Calculated properties

At the RPBE level, the (114) surface plane of Pd₄GeSb (space group Pnma, no. 62) (remark: on (114), next to Pd) shows an activation barrier Ea for dissociating gaseous CH₄ on the surface, calculated with the RPBE functional of 1.42 eV, an ETS for CH₄ dissociation in RPBE of 1.42 eV and a DFT-RPBE energy of side-by-side CH₄ dissociation products of 1.14 eV.